Simulation summary

- bare Cu2O(111), Cl atom (in Cl3Si; bonded to Si, and to Cu of the surface) of reacted SiCl4 (split into Cl3Si (on Cu and O) and Cl (on Cu)), coverage 0.81 per nm²: r2SCAN on r2SCAN+rVV10 geometries (remark: another termination may be more stable; the surface is metastable, as it has a lower form; includes a rearrangement of the slab; other products may be lower) Bader charge on Cl in the ground state -0.69 e